Relaxed structures from a DFT study of interstitial O near the interface of amorphous HfO2 on monolayer WS2

They can include metastable forms and reference structures, such as a clean host or a free molecule. Learned potentials proposed many of the starting structures, and made any amorphous part.

A periodic cell (H8Hf46O97S32W16, charge -1, net moment 1 μB), relaxed in r2SCAN+rVV10:
199
Lattice="12.6808 0 0 0 10.9819 0 0 0 19.6542" pbc="T T T"
S 7.997 0.875 1.546
S 11.214 0.879 1.52
S 0.155 3.63 1.532
S 9.603 3.633 1.532
S 11.212 6.364 1.529
S 0.141 9.108 1.539
S 1.723 0.874 1.565
S 4.861 0.893 1.623
S 3.324 3.616 1.633
S 6.42 3.62 1.602
S 1.742 6.363 1.576
S 7.986 6.362 1.596
S 3.313 9.108 1.597
S 6.439 9.095 1.613
S 9.619 9.095 1.576
S 4.868 6.361 1.671
W 1.705 2.7 3.142
W 8.018 2.709 3.127
W 11.218 2.725 3.07
W 0.125 5.456 3.101
W 9.617 5.458 3.104
W 1.708 8.196 3.133
W 11.231 8.19 3.101
W 0.114 10.944 3.102
W 9.62 10.948 3.084
W 4.902 2.706 3.227
W 3.284 5.448 3.192
W 6.453 5.415 3.193
W 4.869 8.198 3.202
W 8.036 8.193 3.159
W 3.274 10.93 3.164
W 6.447 10.933 3.154
S 11.184 0.913 4.63
S 4.861 0.841 4.747
S 1.663 0.864 4.694
S 8.065 0.868 4.657
S 0.106 3.634 4.655
S 9.645 3.622 4.657
S 1.67 6.377 4.709
S 8.07 6.358 4.721
S 11.21 6.357 4.653
S 0.114 9.123 4.666
S 3.259 9.102 4.738
S 6.471 9.114 4.746
S 9.654 9.116 4.667
S 3.264 3.619 4.753
S 4.871 6.351 4.766
S 6.526 3.492 4.859
O 6.875 2.853 6.307
H 9.035 10.12 6.702
H 11.095 7.589 7.039
O 2.308 2.175 7.24
H 8.992 3.427 7.202
O 11.926 2.694 7.335
O 9.092 10.836 7.345
O 11.824 10.764 7.277
H 6.101 5.658 7.384
O 11.987 7.659 7.399
O 6.569 6.504 7.496
Hf 10.62 1.296 7.568
O 1.413 4.91 7.592
O 3.467 6.827 7.595
O 5.094 4.154 7.847
O 4.176 9.96 7.823
O 9.021 2.922 8.032
O 1.784 9.93 8.01
O 5.007 1.269 8.247
Hf 2.959 0.683 8.335
Hf 3.385 4.956 8.296
O 10.899 5.138 8.349
Hf 6.422 2.792 8.43
Hf 0.885 3.004 8.357
O 7.428 9.116 8.479
Hf 12.529 9.419 8.452
Hf 12.647 5.981 8.58
Hf 3.131 8.392 8.662
Hf 5.857 10.383 8.822
O 1.174 7.659 9.093
O 7.378 0.823 9.194
Hf 7.065 7.182 9.231
O 0.878 1.274 9.329
O 8.979 6.577 9.426
O 10.57 8.975 9.432
Hf 8.964 10.19 9.413
O 10.38 0.822 9.463
O 7.356 4.551 9.466
O 2.832 3.37 9.588
Hf 9.473 4.525 9.593
O 5.156 8.225 9.577
O 0.497 4.435 9.939
O 3.484 5.778 10.167
O 3.018 0.36 10.339
O 5.846 2.711 10.44
O 0.319 9.847 10.405
O 12.037 6.699 10.459
O 11.022 3.333 10.576
O 5.64 10.738 10.749
O 2.932 8.468 10.806
O 8.299 8.693 10.857
O 8.455 2.842 11.009
O 6.357 6.359 11.048
Hf 10.065 7.49 10.953
Hf 1.027 0.685 11.216
Hf 0.748 8.067 11.209
O 8.737 0.115 11.301
Hf 6.957 1.256 11.345
Hf 10.178 1.725 11.317
Hf 4.492 7.121 11.321
Hf 2.76 4.184 11.427
O 10.114 5.475 11.397
Hf 6.695 4.303 11.476
Hf 12.052 4.833 11.643
Hf 3.899 10.343 11.848
O 1.358 5.652 11.986
O 1.635 2.487 12.105
O 11.498 8.417 12.143
O 11.908 0.929 12.227
O 4.727 4.467 12.239
O 5.132 8.769 12.48
O 1.951 10.424 12.522
Hf 8.122 9.485 12.755
O 6.715 2.612 12.994
O 8.024 4.869 13.009
O 9.144 7.569 12.993
O 6.979 0.077 13.135
O 4.376 0.79 13.057
O 1.377 8.075 13.069
O 3.63 6.746 13.178
O 9.679 1.875 13.3
O 12.17 3.767 13.389
O 9.817 10.016 13.526
O 2.645 4.221 13.676
O 12.064 6.343 13.686
Hf 1.657 6.261 14.016
Hf 10.923 8.123 14.07
Hf 11.045 0.544 14.154
Hf 1.197 2.786 14.154
Hf 8.4 3.212 14.24
O 5.89 6.161 14.205
Hf 4.919 7.965 14.345
Hf 5.767 1.076 14.415
Hf 4.51 4.67 14.42
Hf 7.928 6.466 14.379
O 7.074 8.511 14.404
Hf 1.481 9.642 14.407
O 12.12 9.768 14.57
O 1.589 0.735 14.687
O 3.434 9.286 14.857
O 4.667 2.708 15.111
O 9.867 6.363 15.14
Hf 11.431 4.967 15.19
O 0.811 4.749 15.342
O 12.316 1.953 15.36
O 1.247 7.722 15.411
O 7.397 1.984 15.5
O 10.046 3.462 15.459
O 7.688 4.715 15.496
O 3.302 5.989 15.499
O 5.596 10.486 15.656
O 10.046 0.74 15.825
O 9.788 8.909 15.887
O 2.151 2.794 16.119
O 11.852 6.745 16.434
O 5.132 8 16.378
O 7.737 7.117 16.478
O 5.173 4.688 16.605
Hf 6.969 9.084 16.603
Hf 1.169 0.916 16.733
O 1.526 9.865 16.672
Hf 3.785 9.706 16.865
Hf 11.096 2.28 17.047
Hf 4.127 2.675 17.084
Hf 10.032 7.309 17.117
O 11.701 4.276 17.176
O 7.957 10.726 17.153
O 3.237 0.732 17.299
Hf 1.107 4.178 17.31
Hf 7.093 5.257 17.319
Hf 0.697 7.923 17.269
O 11.949 0.313 17.406
Hf 10.132 10.376 17.368
Hf 7.638 1.754 17.467
Hf 3.688 6.179 17.457
O 2.954 8.103 17.818
O 5.698 1.784 17.898
O 1.495 6.122 17.862
O 0.431 2.402 18.024
O 11.455 8.66 17.955
O 7.74 3.627 18.125
O 3.131 4.202 18.067
O 9.629 1.461 18.21
O 9.064 5.84 18.23
O 5.537 9.652 18.164
O 8.79 8.709 18.258
O 5.578 6.298 18.494
H 5.727 10.522 18.549
H 9.44 5.052 18.64
H 5.738 7.08 19.037
H 8.717 8.575 19.211

A periodic cell (H8Hf46O97S32W16, charge -1, net moment 1 μB), relaxed in r2SCAN+rVV10:
199
Lattice="12.6808 0 0 0 10.9819 0 0 0 19.6542" pbc="T T T"
S 1.494 1.317 1.533
S 4.635 1.321 1.546
S 7.799 1.312 1.477
S 11.012 1.321 1.504
S 9.41 4.046 1.493
S 6.21 4.062 1.514
S 12.6 4.054 1.514
S 1.499 6.803 1.532
S 7.801 6.801 1.503
S 11.003 6.791 1.483
S 6.222 9.549 1.548
S 3.081 9.56 1.547
S 9.417 9.557 1.507
S 12.607 9.552 1.493
S 3.065 4.061 1.568
S 4.623 6.819 1.573
W 9.403 0.409 3.037
W 9.402 5.882 3.042
W 11.013 8.628 3.039
W 3.059 0.404 3.116
W 6.239 0.404 3.087
W 12.58 0.391 3.075
W 1.478 3.139 3.113
W 4.656 3.149 3.113
W 7.814 3.142 3.051
W 10.995 3.153 3.068
W 3.061 5.89 3.126
W 6.231 5.888 3.085
W 12.581 5.887 3.07
W 1.486 8.633 3.087
W 4.652 8.638 3.124
W 7.82 8.629 3.07
S 7.839 1.318 4.598
S 10.97 1.314 4.619
S 6.263 4.061 4.643
S 9.397 4.061 4.62
S 12.56 4.072 4.644
S 7.836 6.799 4.626
S 10.974 6.798 4.596
S 9.427 9.544 4.585
S 12.573 9.538 4.62
S 1.452 1.302 4.655
S 4.662 1.315 4.671
S 3.068 4.055 4.685
S 1.464 6.807 4.662
S 4.668 6.797 4.676
S 3.056 9.546 4.674
S 6.261 9.553 4.663
H 9.303 10.192 6.748
O 7.375 2.581 6.889
H 11.245 7.382 7.059
O 2.45 1.968 7.2
O 12.204 2.521 7.208
H 8.321 2.605 7.18
O 11.864 10.593 7.248
H 6.248 5.468 7.365
O 12.152 7.499 7.368
O 9.191 10.892 7.402
O 6.617 6.355 7.52
O 3.528 6.754 7.524
O 1.532 4.784 7.562
Hf 10.781 1.284 7.731
O 5.096 4.016 7.666
O 4.25 9.768 7.851
O 1.845 9.734 8.012
O 9.532 2.772 8.213
Hf 3.474 4.901 8.243
Hf 3 0.461 8.346
O 5.008 1.061 8.304
Hf 1.071 2.864 8.32
O 11.062 5.048 8.391
Hf 12.557 9.285 8.447
Hf 6.265 2.664 8.515
O 7.517 9.003 8.461
Hf 0.106 5.849 8.616
Hf 3.212 8.226 8.726
Hf 5.925 10.218 8.883
Hf 7.156 7.082 9.23
O 1.27 7.517 9.155
O 7.428 0.655 9.294
O 0.981 1.143 9.317
O 9.028 6.388 9.401
O 10.622 8.774 9.384
Hf 9.062 10.082 9.431
O 2.993 3.26 9.523
O 7.412 4.303 9.487
Hf 9.565 4.293 9.514
O 10.608 0.567 9.595
O 5.238 8.079 9.619
O 0.692 4.28 9.988
O 3.529 5.71 10.107
O 3.07 0.162 10.357
O 0.37 9.71 10.409
O 12.123 6.546 10.482
O 5.863 2.551 10.581
O 11.146 3.167 10.599
O 8.374 8.541 10.84
O 5.69 10.583 10.809
Hf 10.122 7.296 10.92
O 3.022 8.298 10.891
O 6.48 6.215 11.036
O 8.527 2.679 11.111
Hf 1.081 0.525 11.219
Hf 0.815 7.933 11.234
O 8.831 10.934 11.34
Hf 7.032 1.099 11.385
Hf 10.259 1.58 11.36
Hf 2.744 4.064 11.353
O 10.193 5.308 11.402
Hf 4.592 6.892 11.383
Hf 6.794 4.159 11.487
Hf 12.114 4.686 11.647
Hf 3.954 10.14 11.868
O 1.425 5.557 11.999
O 1.698 2.35 12.079
O 11.538 8.264 12.139
O 4.767 4.488 12.177
O 11.997 0.789 12.295
O 5.242 8.586 12.488
O 1.99 10.274 12.539
Hf 8.195 9.328 12.751
O 8.098 4.719 13.046
O 9.193 7.41 12.994
O 4.417 0.565 13.128
O 6.747 2.478 13.067
O 1.411 7.933 13.108
O 7.063 10.912 13.168
O 3.692 6.633 13.259
O 9.755 1.709 13.354
O 12.238 3.626 13.403
O 2.709 4.067 13.64
O 9.878 9.854 13.563
O 12.13 6.199 13.714
Hf 1.72 6.113 14.032
Hf 1.262 2.635 14.145
Hf 10.98 7.972 14.054
Hf 11.113 0.379 14.191
O 5.958 6.023 14.225
Hf 8.462 3.052 14.263
Hf 5.827 0.927 14.428
Hf 4.563 4.535 14.393
Hf 7.998 6.311 14.399
Hf 5.013 7.847 14.368
O 7.164 8.367 14.434
Hf 1.544 9.493 14.43
O 12.18 9.595 14.61
O 1.647 0.583 14.704
O 3.503 9.14 14.878
O 4.733 2.578 15.108
Hf 11.498 4.818 15.206
O 9.94 6.229 15.162
O 0.877 4.589 15.345
O 12.385 1.804 15.385
O 1.343 7.562 15.447
O 7.472 1.826 15.543
O 10.116 3.316 15.491
O 7.77 4.562 15.529
O 3.34 5.764 15.536
O 5.682 10.316 15.674
O 10.118 0.583 15.873
O 9.822 8.774 15.941
O 2.224 2.643 16.121
O 5.205 7.832 16.407
O 11.93 6.582 16.474
O 7.798 6.961 16.507
O 5.252 4.536 16.636
Hf 7.063 8.939 16.605
Hf 1.241 0.77 16.747
O 1.595 9.717 16.7
Hf 3.857 9.551 16.88
Hf 11.168 2.136 17.067
Hf 4.201 2.532 17.079
Hf 10.104 7.159 17.132
O 11.779 4.125 17.197
O 8.025 10.575 17.248
O 3.312 0.581 17.308
Hf 1.186 4.03 17.31
Hf 7.151 5.106 17.338
Hf 0.774 7.765 17.29
Hf 10.204 10.227 17.413
O 12.022 0.175 17.456
Hf 7.708 1.613 17.5
Hf 3.764 6.019 17.469
O 3.031 7.951 17.848
O 5.76 1.63 17.918
O 1.578 5.962 17.905
O 11.535 8.514 17.981
O 0.521 2.264 18.052
O 3.209 4.035 18.088
O 9.7 1.339 18.249
O 7.787 3.486 18.184
O 5.612 9.494 18.175
O 9.133 5.7 18.268
O 8.87 8.529 18.303
O 5.639 6.149 18.55
H 5.814 10.38 18.516
H 9.513 4.885 18.616
H 5.798 7.022 18.93
H 8.724 8.303 19.226

A periodic cell (H8Hf46O97S32W16, charge -1, net moment 1 μB), relaxed in r2SCAN+rVV10:
199
Lattice="12.6808 0 0 0 10.9819 0 0 0 19.6542" pbc="T T T"
S 1.463 1.376 1.513
S 4.61 1.382 1.528
S 7.771 1.374 1.483
S 10.979 1.379 1.5
S 6.187 4.12 1.513
S 9.386 4.105 1.493
S 12.569 4.112 1.506
S 10.975 6.849 1.472
S 1.472 6.86 1.517
S 7.774 6.863 1.492
S 3.054 9.618 1.523
S 6.196 9.62 1.537
S 9.386 9.623 1.496
S 12.577 9.611 1.478
S 3.039 4.122 1.556
S 4.6 6.881 1.559
W 9.373 0.47 3.04
W 9.375 5.949 3.037
W 10.986 8.687 3.028
W 12.553 0.447 3.062
W 3.032 0.463 3.092
W 6.205 0.469 3.088
W 1.451 3.197 3.099
W 4.624 3.203 3.104
W 7.791 3.204 3.05
W 10.973 3.208 3.067
W 12.556 5.946 3.063
W 3.037 5.951 3.114
W 6.208 5.951 3.081
W 1.461 8.692 3.07
W 4.625 8.704 3.108
W 7.792 8.692 3.06
S 1.424 1.355 4.639
S 7.808 1.381 4.617
S 10.943 1.364 4.62
S 6.229 4.12 4.643
S 9.376 4.127 4.615
S 12.54 4.129 4.642
S 7.809 6.867 4.621
S 10.95 6.862 4.593
S 9.398 9.598 4.579
S 12.551 9.592 4.609
S 4.617 1.37 4.663
S 3.041 4.115 4.679
S 1.441 6.87 4.654
S 4.639 6.865 4.667
S 3.028 9.611 4.66
S 6.229 9.617 4.658
H 9.007 10.093 6.756
O 6.465 1.094 7.061
H 11.194 7.407 7.079
O 2.343 1.959 7.224
H 9.18 3.429 7.183
O 12.007 2.548 7.34
O 11.829 10.61 7.31
H 6.274 5.538 7.407
O 12.09 7.49 7.427
O 9.076 10.79 7.418
O 6.782 6.361 7.52
O 3.542 6.623 7.546
Hf 10.675 1.177 7.626
O 1.508 4.726 7.606
O 5.273 3.996 7.747
O 9.039 2.832 7.937
O 4.302 9.802 7.949
O 1.859 9.699 7.981
Hf 3.519 4.751 8.237
Hf 2.943 0.462 8.365
Hf 0.975 2.825 8.367
O 11.015 4.957 8.388
O 4.875 1.302 8.494
O 7.478 9.034 8.524
Hf 12.605 9.263 8.47
Hf 6.085 10.557 8.468
Hf 6.522 2.655 8.564
Hf 0.084 5.811 8.604
Hf 3.272 8.153 8.699
O 1.29 7.464 9.114
O 0.939 1.079 9.338
Hf 7.141 7.111 9.274
O 7.529 0.821 9.388
O 10.44 0.699 9.517
O 2.926 3.177 9.532
O 7.459 4.356 9.524
O 9.07 6.407 9.458
O 10.639 8.843 9.455
Hf 9.037 10.063 9.495
Hf 9.562 4.388 9.634
O 5.174 7.73 9.586
O 0.653 4.253 10.009
O 3.525 5.577 10.107
O 3.044 0.167 10.341
O 0.42 9.648 10.422
O 5.892 2.587 10.521
O 12.117 6.526 10.46
O 5.73 10.526 10.54
O 11.107 3.179 10.604
O 3.045 8.25 10.845
O 8.389 8.53 10.874
Hf 10.153 7.332 10.972
O 8.529 2.716 11.124
O 6.555 6.197 11.13
Hf 0.868 7.857 11.218
Hf 1.111 0.48 11.253
Hf 6.908 1.036 11.402
Hf 10.217 1.59 11.38
Hf 2.747 4.021 11.353
O 10.199 5.318 11.433
Hf 4.621 6.779 11.364
O 8.803 10.937 11.379
Hf 6.821 4.149 11.534
Hf 12.126 4.676 11.676
Hf 4.062 10.108 11.72
O 1.437 5.548 11.987
O 1.694 2.311 12.094
O 4.781 4.479 12.18
O 11.596 8.235 12.159
O 11.98 0.747 12.255
O 5.274 8.544 12.434
O 2.128 10.269 12.537
O 4.678 0.618 12.841
Hf 8.227 9.316 12.785
O 9.238 7.4 13.019
O 6.763 2.485 13.063
O 8.144 4.706 13.07
O 1.443 7.921 13.092
O 7.116 10.89 13.213
O 3.704 6.61 13.284
O 9.775 1.704 13.37
O 12.242 3.591 13.402
O 2.719 4.049 13.628
O 9.928 9.83 13.561
O 12.144 6.158 13.694
Hf 1.74 6.098 14.035
Hf 11.027 7.953 14.085
Hf 11.146 0.362 14.183
Hf 1.28 2.622 14.155
O 5.973 6.008 14.233
Hf 8.478 3.036 14.273
Hf 5.035 7.848 14.333
Hf 5.842 0.921 14.425
Hf 4.57 4.528 14.41
Hf 8.018 6.298 14.412
O 7.182 8.351 14.436
Hf 1.594 9.484 14.4
O 12.229 9.591 14.602
O 1.682 0.579 14.688
O 3.538 9.142 14.868
O 4.704 2.533 15.083
Hf 11.509 4.792 15.207
O 9.955 6.194 15.172
O 0.886 4.566 15.34
O 12.404 1.779 15.383
O 1.374 7.553 15.429
O 7.464 1.8 15.528
O 10.127 3.289 15.504
O 7.78 4.543 15.534
O 3.327 5.712 15.552
O 5.68 10.31 15.654
O 10.138 0.557 15.86
O 9.87 8.741 15.926
O 2.232 2.626 16.124
O 11.954 6.586 16.429
O 5.21 7.816 16.381
O 7.813 6.946 16.51
O 5.263 4.497 16.614
Hf 7.059 8.912 16.606
Hf 1.253 0.751 16.742
O 1.619 9.7 16.683
Hf 3.867 9.53 16.876
Hf 11.18 2.114 17.067
Hf 4.208 2.51 17.077
Hf 10.132 7.135 17.136
O 11.79 4.116 17.195
O 8.037 10.547 17.213
O 3.32 0.563 17.304
Hf 1.196 4.012 17.311
Hf 7.168 5.081 17.343
Hf 0.797 7.754 17.279
O 12.038 0.15 17.449
Hf 10.222 10.205 17.403
Hf 7.714 1.582 17.493
Hf 3.767 5.994 17.474
O 3.041 7.927 17.836
O 5.77 1.602 17.902
O 1.583 5.945 17.897
O 0.522 2.244 18.04
O 11.566 8.486 17.974
O 3.218 4.012 18.087
O 9.708 1.304 18.233
O 7.801 3.454 18.17
O 5.621 9.471 18.16
O 9.141 5.676 18.256
O 8.905 8.52 18.292
O 5.643 6.104 18.533
H 5.819 10.345 18.529
H 9.519 4.88 18.649
H 5.804 6.927 19.01
H 8.771 8.322 19.224

A periodic cell (H8Hf46O97S32W16), relaxed in r2SCAN+rVV10:
199
Lattice="12.6808 0 0 0 10.9819 0 0 0 19.6542" pbc="T T T"
S 1.3 1.402 1.517
S 4.457 1.405 1.513
S 7.628 1.401 1.495
S 10.822 1.409 1.527
S 2.876 4.142 1.536
S 6.044 4.142 1.502
S 9.237 4.13 1.509
S 12.407 4.135 1.513
S 1.309 6.887 1.502
S 4.45 6.904 1.529
S 7.632 6.891 1.486
S 10.819 6.878 1.478
S 2.895 9.648 1.506
S 12.414 9.647 1.48
S 6.046 9.65 1.526
S 9.231 9.661 1.505
W 9.222 5.977 3.046
W 10.83 8.715 3.033
W 2.879 0.489 3.083
W 6.048 0.494 3.081
W 9.216 0.497 3.066
W 12.401 0.474 3.076
W 1.298 3.225 3.098
W 4.469 3.23 3.083
W 7.636 3.232 3.059
W 10.819 3.238 3.088
W 2.884 5.977 3.088
W 6.054 5.978 3.062
W 12.403 5.975 3.062
W 1.307 8.719 3.057
W 4.47 8.729 3.084
W 7.634 8.719 3.055
S 1.283 1.384 4.645
S 4.461 1.403 4.646
S 7.634 1.409 4.635
S 10.794 1.391 4.642
S 6.063 4.154 4.63
S 9.216 4.159 4.63
S 12.397 4.165 4.649
S 1.3 6.896 4.638
S 4.482 6.893 4.641
S 7.644 6.895 4.615
S 10.799 6.891 4.598
S 2.879 9.634 4.641
S 6.065 9.639 4.646
S 9.235 9.614 4.584
S 12.403 9.61 4.607
S 2.896 4.147 4.66
H 8.942 10.124 6.733
H 11.2 7.37 7.03
O 2.434 1.992 7.247
H 9.057 3.411 7.181
O 5.954 0.939 7.31
O 11.869 10.635 7.297
O 12.04 2.565 7.352
H 6.293 5.441 7.417
O 12.086 7.476 7.4
O 9.119 10.792 7.404
O 6.734 6.299 7.547
Hf 10.705 1.183 7.581
O 1.587 4.746 7.628
O 3.636 6.6 7.631
O 5.343 3.883 7.814
O 8.96 2.809 7.94
O 1.837 9.705 7.941
O 4.255 9.833 7.88
Hf 2.898 0.433 8.342
Hf 3.598 4.71 8.294
O 5.029 1.209 8.447
Hf 1.015 2.859 8.362
O 11.012 4.966 8.364
Hf 12.576 9.242 8.441
O 7.571 8.963 8.505
Hf 6.671 2.635 8.643
Hf 0.104 5.805 8.596
Hf 3.25 8.189 8.648
Hf 6.006 10.228 8.768
O 1.296 7.481 9.085
O 7.503 0.685 9.349
O 0.996 1.086 9.306
Hf 7.203 7.023 9.272
O 10.685 8.841 9.45
O 10.46 0.714 9.483
O 9.124 6.432 9.455
Hf 9.08 10.064 9.463
O 2.958 3.194 9.595
O 7.497 4.411 9.556
Hf 9.619 4.4 9.649
O 5.288 8.036 9.555
O 0.586 4.253 9.932
O 3.698 5.546 10.17
O 3.122 0.188 10.333
O 0.441 9.683 10.376
O 5.966 2.559 10.522
O 12.173 6.541 10.47
O 11.126 3.183 10.616
O 5.753 10.554 10.729
O 3.059 8.286 10.774
O 8.431 8.534 10.886
O 8.555 2.666 11.044
Hf 10.203 7.344 10.988
O 6.504 6.209 11.106
Hf 1.141 0.514 11.228
Hf 0.88 7.918 11.202
Hf 4.626 6.962 11.311
Hf 7.055 1.048 11.432
Hf 10.287 1.573 11.364
O 10.251 5.33 11.422
O 8.871 10.927 11.372
Hf 2.936 3.991 11.458
Hf 6.847 4.15 11.575
Hf 12.195 4.67 11.674
Hf 4.038 10.182 11.845
O 1.515 5.437 11.982
O 1.775 2.302 12.107
O 12.03 0.749 12.238
O 11.64 8.259 12.164
O 4.881 4.252 12.296
O 5.238 8.599 12.494
O 2.073 10.242 12.508
Hf 8.264 9.297 12.798
O 4.562 0.641 13.02
O 9.285 7.389 13.023
O 6.856 2.436 13.064
O 8.197 4.68 13.062
O 1.519 7.885 13.057
O 3.763 6.551 13.157
O 7.111 10.859 13.195
O 9.811 1.698 13.345
O 12.302 3.571 13.4
O 9.959 9.823 13.568
O 2.787 4.023 13.697
O 12.195 6.143 13.663
Hf 1.802 6.073 14.012
Hf 11.068 7.934 14.101
Hf 11.181 0.357 14.181
Hf 1.332 2.596 14.167
O 6.027 5.957 14.213
Hf 8.533 3.021 14.309
Hf 8.06 6.285 14.42
Hf 5.034 7.755 14.35
O 7.192 8.318 14.421
Hf 1.618 9.453 14.405
Hf 5.896 0.896 14.463
Hf 4.649 4.468 14.459
O 12.261 9.581 14.596
O 1.721 0.548 14.689
O 3.573 9.111 14.856
O 4.784 2.504 15.151
Hf 11.569 4.779 15.193
O 9.999 6.164 15.162
O 0.949 4.567 15.346
O 12.448 1.763 15.383
O 1.396 7.535 15.4
O 10.186 3.273 15.498
O 7.813 4.529 15.539
O 3.448 5.824 15.493
O 7.521 1.787 15.559
O 5.718 10.308 15.692
O 10.182 0.542 15.851
O 9.917 8.713 15.914
O 2.272 2.6 16.135
O 11.993 6.583 16.395
O 5.254 7.8 16.38
O 7.858 6.931 16.503
O 5.297 4.503 16.623
Hf 7.095 8.894 16.61
Hf 1.287 0.728 16.744
O 1.654 9.678 16.666
Hf 3.911 9.519 16.869
Hf 11.223 2.101 17.071
Hf 4.242 2.471 17.121
Hf 10.175 7.111 17.135
O 11.833 4.11 17.186
O 8.082 10.527 17.204
O 3.35 0.539 17.323
Hf 1.236 3.995 17.317
Hf 0.837 7.74 17.264
O 12.076 0.13 17.444
Hf 7.205 5.073 17.357
Hf 10.262 10.184 17.395
Hf 7.749 1.56 17.53
Hf 3.815 5.999 17.465
O 3.079 7.922 17.825
O 5.805 1.579 17.947
O 1.631 5.936 17.867
O 0.55 2.227 18.039
O 11.61 8.459 17.965
O 3.258 4.011 18.075
O 9.749 1.286 18.228
O 7.832 3.441 18.173
O 5.665 9.427 18.165
O 9.176 5.66 18.257
O 8.957 8.503 18.284
O 5.678 6.109 18.535
H 5.862 10.288 18.563
H 9.55 4.87 18.663
H 5.839 6.926 19.023
H 8.83 8.322 19.221
